Computed values

[DFT-r2SCAN] Cs4HgTeF4 [P3m1]: net moment = 0.0 μB/atom
[DFT-r2SCAN] LiMoAlSi [#216]: highest vibration at Γ, without the longitudinal shift = 420 cm⁻¹, lowest optical vibration = 230 cm⁻¹, root-mean-square frequency of the vibrations = 277 cm⁻¹